HSE06 hybrid DFT predicts that the (11-20) surface of Y2ScAlO6 (R-3) (8.2 Å film) has an E_vac − E_CBM of 1.90 eV.
r2SCAN meta-GGA predicts that the (010) facet of lead cadmium zinc selenide (PbCd2ZnSe4) (Cm) (10.6 Å thick layer) has an E_vac − E_CBM of 3.84 eV.
r2SCAN meta-GGA gives the (110) surface of Ba4SbS2 (Cmcm) (8.9 Å film) an E_vac − E_CBM of 1.86 eV.
DFT (PBEsol) gives the (010) surface of CaBiO3 (P21/c) (9.0 Å film) an E_vac − E_CBM of 4.67 eV.
r2SCAN meta-GGA predicts that Ba2 Ge1 O2 Te2 (010) (P2_1/m) (6.4 Å thick layer) has an E_vac − E_CBM of 2.78 eV.
r2SCAN+rVV10 predicts that the (010) facet of scandium indium nitride (Sc2InN3) (C2/c) (14.4 Å thick layer) has an E_vac − E_CBM of 3.64 eV.
HSE06 hybrid DFT gives a neutral sulfur-on-phosphorus antisite defect in a sheet of Ca1 P1 S3 (40 atoms/cell) (remark: doubtful) an E_vac − E_CBM of 4.37 eV.
DFT (PBEsol) predicts that Mg1 Se4 Si1 Tl2 (100) (I-42m) (7.9 Å thick layer) has an E_vac − E_CBM of 4.85 eV.
r2SCAN meta-GGA predicts that the (110) surface of ZnCN2 (I-42d) (15.5 Å film) has an E_vac − E_CBM of 2.89 eV.
HSEsol gives the (110) surface of Ca3PbH2 (Cmcm) (13.9 Å film) an E_vac − E_CBM of 2.76 eV.
r2SCAN meta-GGA gives the (010) facet of yttrium zirconium selenide (YZrSe3) (P2_1/m) (3.8 Å thick layer) an E_vac − E_CBM of 4.13 eV.
r2SCAN meta-GGA predicts that an atomically thin sheet of indium chromium sulfide (InCrS3) has an E_vac − E_CBM of 4.98 eV.
r2SCAN meta-GGA predicts that the (11-20) facet of indium aluminum antimonide (InAlSb2) (R3m) (11.2 Å thick layer) has an E_vac − E_CBM of 4.07 eV.
HSE06 hybrid DFT predicts that a neutral nitrogen-on-carbon antisite defect in a sheet of CoC4N2H4Cl2 (26 atoms/cell) (remark: doubtful) has an E_vac − E_CBM of 3.65 eV.
DFT-LDA predicts that the (11-20) surface of NaLuSe2 (R-3m) (10.0 Å film) has an E_vac − E_CBM of 3.34 eV.
PBEsol+U predicts that the (100) surface of NpOSe (P4/nmm) (3.8 Å film) has an E_vac − E_CBM of 4.61 eV.
HSE06 hybrid DFT predicts that CaCO3-IIIb (100) (8.7 Å thick layer) has an E_vac − E_CBM of 0.87 eV.
HSE06 hybrid DFT gives ZrNiGe half-Heusler (110) (4.1 Å thick layer) an E_vac − E_CBM of 3.34 eV.
optB88-vdW gives the (100) surface of RbZnInAs2 (C2/m) (20.2 Å film) an E_vac − E_CBM of 3.72 eV.
DFT-LDA gives the (010) facet of magnesium hafnium oxide (MgHf2O5) (Cmcm) (10.3 Å thick layer) an E_vac − E_CBM of 3.97 eV.
HSEsol gives As1 Co1 S1 (010) (Pca2_1) (5.5 Å thick layer) an E_vac − E_CBM of 4.46 eV.
DFT (PBEsol) gives La1 S1 Se1 Tl1 (11-20) (R3m) (6.4 Å thick layer) an E_vac − E_CBM of 3.03 eV.
HSE06 hybrid DFT gives the (010) facet of tin zirconium sulfide (SnZrS3) (Pnma) (7.4 Å thick layer) an E_vac − E_CBM of 4.17 eV.
r2SCAN+rVV10 predicts that the (001) surface of ScBiO3 (P21/c) (15.0 Å film) has an E_vac − E_CBM of 2.40 eV.